First-principles data

[LAK on r2SCAN geometries] In-Ga-O in the amorphous phase (In:Ga at. ratio 3:1), nearest metal to an H on metal at an O vacancy holding two H (charge +2) (remark: such values missed their lab check; a learned potential made the glass; some sites include a lasting rearrangement of the glass): gallium-71 quadrupolar coupling magnitude C_Q averaged across 5 sites where the atom is gallium = 16.5 MHz, smallest magnitude of the ⁷¹Ga quadrupole coupling constant C_Q over 5 sites where the metal is Ga = 11.4 MHz, largest absolute ⁷¹Ga NQCC (C_Q) across 5 sites where that atom is Ga = 19.7 MHz, ⁷¹Ga NMR C_Q magnitude spread (1σ, 5 sites where that atom is Ga) = 3.2 MHz